When the gas-phase reaction Si2Cl6 + NH3 → SiCl3(NH2) + SiHCl3 is calculated with transition-state theory on ωB97M(2)//PBE0-D3(BJ) (remark: not checked against measurements; the barrier from the reactants' complex may be much higher), the log10 of the pseudo-first-order rate coefficient (s⁻¹) at 200 °C under 100 Pa of the co-reactant is -11.5, the log10 of the pseudo-first-order rate coefficient (s⁻¹) at 300 °C under 100 Pa of the co-reactant is -9.0 and the log10 of the pseudo-first-order rate coefficient (s⁻¹) at 400 °C under 100 Pa of the co-reactant is -7.1.